Calculated properties

When O-deficient site (V_O) with 2 H added, close to the a-Al₂O₃/a-InGaZn₄O₇ interface (distance from interface 1 into the amorphous InGaZn₄O₇: 2.2 Å) is calculated with HSE06 (remark: one site in one model; not checked against measurements), the interstitial-H binding energy (positive if bound) relative to 2 separate H_i 6.9 Å into amorphous InGaZn₄O₇, Fermi energy at the a-InGaZn₄O₇ CBM is -0.95 eV.